Calculated properties

ZnInGaO4 (R3m), Er on In's site, ordered model, neutral, 1e20 defects/cm³, 300 K, relaxation-time approximation by HSE06 (partly with r²SCAN force constants) + T-matrix and Boltzmann transport (remark: the same calculation in r2SCAN missed its lab check; the real, disordered material conducts heat much less well) -> phonon mean-free-path threshold below which 50% of heat conduction occurs 160 nm